Formula & Case & Functional & Remark & BE(N 1s) relative to E$_{vac}$ of the surface prior to adsorption (single-line experimental calibration) [eV] & ΔE$_B$(N 1s) relative to the substrate line [eV] \\
\hline
pristine (0001) facet of β-phase Si$_3$N$_4$ & surface N atom (bonded to H and 2 Si; 0.3 Å below the adsorbate-free surface's top heavy atom) beside reacted SiMe3Cl (split into C3H8Si (on N and Si), H (on N) and Cl (on Si)), surface coverage 0.67 nm⁻² & HSE06 ΔSCF on r2SCAN+rVV10 geometries & its lab check passed, but had no case like this; the surface is metastable, as it has a lower form; other products may be lower & 404.27 & 1.61 \\